Computed values

According to HSE06, SrLa2Re4O12 (Pmm2) has a mean atomic volume of 13 A^3/atom.
According to HSE06, rutile MoO2 (P42/mnm) has a calculated band gap of 0.3 eV.
According to DD-r2SCANH with spin-orbit coupling, AlO6ScSrTi (P21/c) has a difference between the lowest direct and fundamental band gaps (E_dir − E_g) in DD-r2SCANH of 0.06 eV.
At the r2SCAN+U level, FeInNiO4 (P21/m) shows a maximum local magnetic moment of 3.78 μ_B, a magnetisation μ_0M of 0.00 T and a magnetic energy difference ΔE = E_other − E_FM (lowest-energy other order) of -90 meV per magnetic atom. When FeInNiO4 (spinel, Fd-3m) is measured, the saturation moment per atom is 0.357 μB.